Calculated properties

formula; space group; theory; remark; enthalpy of formation [eV/atom]
Na2Ga2STe3; P3m1; r2SCAN+D3(BJ); -; -0.3
ZrPd2Ga; P63/mmc; HSE; -; -0.9
BaSrHgP2; Cmc21; HSE; -; -1.0
LuPd; Cmcm; GGA-PBEsol; -; -0.9
AlAgCu4; F-43m; r2SCAN-L; -; 0.0
SrMg2PtIn; I4mm; vdW-DF3-opt2; doubtful: it includes the strain energy of another functional's geometry; -0.5
Cs3AuI2; I4/mmm; PET-MAD-S 1.6 (machine-learned potential); -; -1.4
LaCu2Ga3; P6/mmm; r2SCAN+SOC; -; -0.5
TaRhPdAg; Pmmm; r²SCAN; -; -0.1
Hg5SeTe4; Imm2; GGA-PBEsol; -; -0.2
YLuSi2O7; C2; MACE-MPA-0 (machine-learned potential); -; -3.4
Y2ScIn2; Immm; LAK; doubtful: it includes the strain energy of another functional's geometry; -0.4